Hg2Zn3Se4Te (space group Imm2); PBEsol; average volume per atom: 26.0 Å³ per atom
GdIr2Si2 (space group I4/mmm, no. 139); PBEsol (remark: not the ground state); average volume per atom: 16.3 Å³ per atom
ordered Ge0.5Sn0.25Si0.25O2 (space group Imm2, no. 44); PBEsol; average volume per atom: 9.7 Å³ per atom
Ag8Cu (space group C2/m, no. 12); EAM (force field); average volume per atom: 16.5 Å³ per atom
W5S7Se3 (space group Cm); r2SCAN+D3(BJ); average volume per atom: 18.8 Å³ per atom
InGaP2 (space group Pmc21); PBEsol; average volume per atom: 22.6 Å³ per atom
Co4Ge6Zr (space group I-42m, no. 121); SevenNet-l3i5 (machine-learned potential); average volume per atom: 15.2 Å³ per atom
CsH2PdRb (space group Cmcm, no. 63); MACE-MPA-0 (machine-learned potential); average volume per atom: 25.9 Å³ per atom
CuRu2Ti3 (space group P4/mmm, no. 123); r2SCAN+SOC; average volume per atom: 14.4 Å³ per atom
Ga2V (space group Fddd, no. 70); r2SCAN; average volume per atom: 17.0 Å³ per atom
ordered Hf2Mo0.5W0.5Si2 (space group P4/m, no. 83); HSE06; average volume per atom: 16.5 Å³ per atom
CoMo5Ta6 (space group Immm, no. 71); PBEsol; average volume per atom: 15.9 Å³ per atom
ScPdCu4 (space group F-43m); PBEsol; average volume per atom: 13.2 Å³ per atom
Mo3Co5 (space group Cmmm); r2SCAN; average volume per atom: 12.0 Å³ per atom
I6Mn2Pb (space group C2/m, no. 12); r2SCAN+D3(BJ); average volume per atom: 37.1 Å³ per atom
In8Sn (space group I4/mmm, no. 139); PBEsol; average volume per atom: 25.4 Å³ per atom